Simulation summary

When vacancy-ordered double perovskite Rb2TeCl6 (Fm-3m) is calculated with evGW0 from r²SCAN, the minimum vertical QP gap in eigenvalue-only self-consistent GW with fixed W (evGW0) is 4.81 eV. We ran G0W0 from r²SCAN (with r²SCAN's spin-orbit coupling added) on BrHZn (P212121, #19) and found that its computed direct QP gap (G₀W₀+SOC) is 6.37 eV and its computed G₀W₀+SOC gap difference Eg(direct) − Eg(fundamental) is 0.17 eV. We ran r²SCAN on LuN2Ta (P-6m2, #187) and found that its ρ is 13.82 g/cm3, its cohesive energy Ec is 7.12 eV atom⁻¹ and its N(EF) is 0.063 per eV per atom. When ordered SnSe0.5S1.5 (R-3m, #166) is calculated with r²SCAN+rVV10, the ΔEf is -0.49 eV atom⁻¹. We ran r²SCAN on NaZn2Ga2 (I4/mmm) and found that its total magnetic moment per atom is 0.00 μB/atom. When AsCsIn4Sb (I-4m2, #119) is calculated with r²SCAN, the ρ is 5.19 g/cm3, the signed distance to the hull of all other phases (positive above) is 81 meV/atom and the N(EF) is 0.35 per eV per atom. We ran r²SCAN on H5Na2Rh (P4/mmm, #123) and found that its ΔEf is -0.34 eV atom⁻¹. When FeLi3MoO5 (P1, #1) is calculated with r²SCAN (remark: the magnetic order is undecided), the maximum local magnetic moment is 3.84 μ_B, the magnetization is 0.22 T and the E(lowest non-FM order) − E(FM) is -44 meV per magnetic atom.